Calculated properties

We ran r2SCAN meta-GGA on beta-boron suboxide and found that its occupation n_2p per B atom is 2.1, its normalized first moment of the occupied B 2p projected density of states about the VBM is -4.56 eV, its occupation n_2p per O atom is 4.6 and its normalized first moment of the occupied O 2p projected density of states about the VBM is -7.13 eV.